Simulation summary

ωB97M-V//PBE0-D3(BJ) predicts that the gas-phase reaction TaCl5(NH2Me) → TaCl5 + MeNH2 (remark: not checked against measurements) has a bond dissociation enthalpy at 298 K of 131.0 kJ mol⁻¹, a ΔG (298 K, 1 bar) of 84 kJ mol⁻¹, a ΔG (500 K, 1 bar) of 51 kJ mol⁻¹ and a ΔG (700 K, 1 bar) of 20 kJ mol⁻¹.
r2SCAN+rVV10 gives a free-standing (100) slab of antipolar orthorhombic (Pbca) Hf0.5Zr0.5O2 with 6 cation layers (10.0 × 5.2 × 5.1 Å cell setting, Hf/Zr ordered in alternate layers, substitutional NH on 1 O site(s) per 27 Å² of each surface) (remark: not checked against measurements; sensitive to the arrangement of H) an absolute vacuum-level difference between the two surfaces of 0.00 eV and a shift in bulk-based ionization potential from the bare-slab value (averaged over both surfaces) of -0.84 eV.